## single Ru adatom at a B step of stepped Ru(0001) (triangular microfacet, every third step-edge site being Ni)
transition-state theory on PBEsol results
remark: the same calculation in r2SCAN+rVV10 missed its lab check on barriers; a lower route may have been missed; functionals disagree on its spin; the added element's arrangement is assumed
jump rate per path parallel to the step at its foot, 25 °C: 0.35 s⁻¹
jump rate per path parallel to the step at its foot, 100 °C: 120 s⁻¹
jump rate per path parallel to the step at its foot, 250 °C: 92000 s⁻¹
jump rate per path parallel to the step at its foot, 400 °C: 3.6e+06 s⁻¹

## single In adatom at an A step (with a square microfacet) of Au(111)
transition-state theory on r2SCAN+rVV10 results
remark: this method missed its lab check on barriers
jump rate per path parallel to the step at its foot, 25 °C: 6.3e+07 s⁻¹
jump rate per path parallel to the step at its foot, 100 °C: 5.4e+08 s⁻¹
jump rate per path parallel to the step at its foot, 250 °C: 6.3e+09 s⁻¹
jump rate per path parallel to the step at its foot, 400 °C: 2.4e+10 s⁻¹

## a single Mn adatom at an A step (with a square microfacet) of Zn(0001)
transition-state theory on RPBE with r2SCAN+rVV10's prefactor results
remark: the same calculation in r2SCAN+rVV10 missed its lab check on barriers; the adatom is metastable, as it's lower once it enters or rearranges the surface; only a scale, as the barrier is under 3 kT
jump rate per path parallel to the step at its foot, 25 °C: 5.7e+11 s⁻¹
jump rate per path parallel to the step at its foot, 100 °C: 7.8e+11 s⁻¹
jump rate per path parallel to the step at its foot, 250 °C: 1.1e+12 s⁻¹
jump rate per path parallel to the step at its foot, 400 °C: 1.3e+12 s⁻¹

## single Ti atom adsorbed at the B step edge (triangular microfacet) of Cu(111)
transition-state theory on RPBE with r2SCAN+rVV10's prefactor results
remark: the same calculation in r2SCAN+rVV10 missed its lab check on barriers
jump rate per path parallel to the step at its foot, 25 °C: 8.2e+08 s⁻¹
jump rate per path parallel to the step at its foot, 100 °C: 4.2e+09 s⁻¹
jump rate per path parallel to the step at its foot, 250 °C: 2.7e+10 s⁻¹
jump rate per path parallel to the step at its foot, 400 °C: 7.7e+10 s⁻¹

## a single Rh adatom at a close-packed step of Pt(100)
transition-state theory on PBEsol with r2SCAN+rVV10's prefactor results
remark: the same calculation in r2SCAN+rVV10 missed its lab check on barriers; functionals disagree on its spin
jump rate per path parallel to the step at its foot, 25 °C: 0.028 s⁻¹
jump rate per path parallel to the step at its foot, 100 °C: 20 s⁻¹
jump rate per path parallel to the step at its foot, 250 °C: 35000 s⁻¹
jump rate per path parallel to the step at its foot, 400 °C: 2.2e+06 s⁻¹

## single copper adatom at a close-packed step of V(110)
transition-state theory on PBEsol results
remark: the same calculation in r2SCAN+rVV10 missed its lab check on barriers
jump rate per path parallel to the step at its foot, 25 °C: 6.3e+07 s⁻¹
jump rate per path parallel to the step at its foot, 100 °C: 5.3e+08 s⁻¹
jump rate per path parallel to the step at its foot, 250 °C: 5.9e+09 s⁻¹
jump rate per path parallel to the step at its foot, 400 °C: 2.3e+10 s⁻¹

## a single Ta adatom at an A step (with a square microfacet) of Rh(111)
transition-state theory on RPBE with PBEsol's prefactor results
remark: the same calculation in r2SCAN+rVV10 missed its lab check on barriers; the adatom is metastable, as it's lower once it enters or rearranges the surface
jump rate per path parallel to the step at its foot, 25 °C: 12 s⁻¹
jump rate per path parallel to the step at its foot, 100 °C: 2300 s⁻¹
jump rate per path parallel to the step at its foot, 250 °C: 890000 s⁻¹
jump rate per path parallel to the step at its foot, 400 °C: 2.5e+07 s⁻¹

## single Ru adatom at an A step (with a square microfacet) of Hf(0001)
transition-state theory on PBEsol results
remark: the same calculation in r2SCAN+rVV10 missed its lab check on barriers
jump rate per path parallel to the step at its foot, 25 °C: 0.0057 s⁻¹
jump rate per path parallel to the step at its foot, 100 °C: 5.4 s⁻¹
jump rate per path parallel to the step at its foot, 250 °C: 13000 s⁻¹
jump rate per path parallel to the step at its foot, 400 °C: 990000 s⁻¹

## a single Pt adatom at a close-packed step of Nb(110)
transition-state theory on RPBE with PBEsol's prefactor results
remark: the same calculation in r2SCAN+rVV10 missed its lab check on barriers; the slab's magnetism may be an artefact
jump rate per path parallel to the step at its foot, 25 °C: 5200 s⁻¹
jump rate per path parallel to the step at its foot, 100 °C: 270000 s⁻¹
jump rate per path parallel to the step at its foot, 250 °C: 2.4e+07 s⁻¹
jump rate per path parallel to the step at its foot, 400 °C: 2.8e+08 s⁻¹

## single indium adatom at a close-packed step of W(110)
transition-state theory on r2SCAN+rVV10 results
remark: this method missed its lab check on barriers; the slab's magnetism may be an artefact
jump rate per path parallel to the step at its foot, 25 °C: 2.6e+07 s⁻¹
jump rate per path parallel to the step at its foot, 100 °C: 2.5e+08 s⁻¹
jump rate per path parallel to the step at its foot, 250 °C: 3.2e+09 s⁻¹
jump rate per path parallel to the step at its foot, 400 °C: 1.3e+10 s⁻¹

## single Ti atom adsorbed at the B step edge (triangular microfacet) of Os(0001)
transition-state theory on RPBE with r2SCAN+rVV10's prefactor results
remark: the same calculation in r2SCAN+rVV10 missed its lab check on barriers
jump rate per path parallel to the step at its foot, 25 °C: 5.2e+06 s⁻¹
jump rate per path parallel to the step at its foot, 100 °C: 7.3e+07 s⁻¹
jump rate per path parallel to the step at its foot, 250 °C: 1.5e+09 s⁻¹
jump rate per path parallel to the step at its foot, 400 °C: 7.8e+09 s⁻¹

## a single Ni adatom at a B step (with a triangular microfacet) of Ir(111)
transition-state theory on RPBE with r2SCAN+rVV10's prefactor results
remark: the same calculation in r2SCAN+rVV10 missed its lab check on barriers
jump rate per path parallel to the step at its foot, 25 °C: 1000 s⁻¹
jump rate per path parallel to the step at its foot, 100 °C: 72000 s⁻¹
jump rate per path parallel to the step at its foot, 250 °C: 9.1e+06 s⁻¹
jump rate per path parallel to the step at its foot, 400 °C: 1.3e+08 s⁻¹